Calculated properties

Calculations on RbNaIn2Te4 in P4/mcc with r2SCAN+rVV10 yield a magnetic moment of 0.00 μ_B/atom.

Calculations on Cu₂CdSiSe₂S₂ in C2 with DD-RSH-CAM with spin-orbit coupling yield a calculated bandgap difference (lowest direct − fundamental, DD-RSH-CAM) of 0.00 eV.

With r2SCAN+rVV10, we obtain for Hg₂GaTe₃Br in P2₁ (temperature: 300) a r2SCAN BTE lattice thermal conductivity along c at 300 K of 0.42 W/(m·K).

Calculations on In₃GeO₆ in Ia-3 with DFT (r2SCAN) yield an energy width ΔE of the transparent range above the lowest plasmon resonance of 2.95 eV, a hyperbolic window width ΔE of 0.00 eV, a CIE 1976 a,b chroma of 20, a CIE L* of 16, an a* (CIE 1976 L*a*b*) of 8 and a CIELAB yellow-blue coordinate b* of -19.

Calculations on Rb₂LiTaO₄ in Cmc2₁ with r2SCANh yield a magnetic moment of 0.00 μ_B/atom.

With r2SCAN+U, we obtain for In2Mo2O7 in I-4 a density ρ of 6.68 g/cm³ and a formation energy with respect to competing phases of 92 meV atom⁻¹.

With hybrid DFT (HSE06), we obtain for LiBeP in P6₃mc a magnetic moment of 0.00 μ_B/atom.

With hybrid DFT (HSE06), we obtain for BaLaGa₃O₇ in Cmm2 a calculated min. direct gap of 5.12 eV and a calculated energy gap including spin-orbit interaction of 5.10 eV.

Calculations on Ag₃GeF₇ in Cm with DFT (r2SCAN) yield a magnetic moment of 0.00 μ_B/atom.

Calculations on ZrAl₃C₃ in P6₃/mmc with DFT (r2SCAN) yield a magnetic moment of 0.00 μ_B/atom.

With hybrid DFT (HSE06), we obtain for ZnSi₅As₂ in P-4m2 a magnetic moment of 0.00 μ_B/atom.

Calculations on the (01-12) Cu₃₇In₃Ga₆Si₆ surface in R3m with DFT (r2SCAN) yield an E_surf of 1.21 J/m^2.